First-principles data

Compound & System & Theory & Remark & C_Q(¹⁷O) [MHz] \\
\hline
low-density non-crystalline InGaZnO$_{4}$ (mass density 5.24 g/cm³) & O atom (bonded to 3 In and 1 Zn at 2.04 to 2.30 Å), pristine, quenched model 2 & r²SCAN with semicore states & such values missed their lab check; a learned potential made the glass & 3.76 \\